Simulation summary

Crystal, Symmetry, Method, Shear modulus [GPa], Young's modulus E [GPa], lab value
ordered Cd₀.₅Zn₀.₅HfN₂, P3m1, r²SCAN+rVV10, 71.1, 190, -
Y₅TaMo₂O₁₆, P2/c, DFT (r2SCAN), 56, 146, -
PtGeS, Pca2₁, DFT (r2SCAN), 86, 217, -
ordered AuCd₀.₇₅Zn₀.₂₅, Im3̄m, DFT (r2SCAN), 18, 51, -
CaVO₂, R3̄m, r²SCAN+U, 98, 240, -
Ca₃Co₂O₆, R3̄c, DFT (r2SCAN), 66, 171, -
IrIn₃, P4₂/mnm, r²SCAN+rVV10, 56, 141, -
FeCoNi₂, F4̄3m, DFT (r2SCAN), 53, 147, -
ordered CdSe₀.₇₅S₀.₂₅, I4̄2m, DFT (r2SCAN), 16, 43, -
Cs4CdBi2, R-3m, DFT (r2SCAN), 4, 10, -
MoReB, Fmmm, DFT (r2SCAN), 174, 448, -
gahnite (zinc aluminate), -, DFT (r2SCAN), 110, 281, "shear modulus = 95.1 GPa (gahnite, Voigt-Reuss-Hill average, Brillouin scattering), Young's modulus = 242 GPa (spinel, ceramic, fully dense)"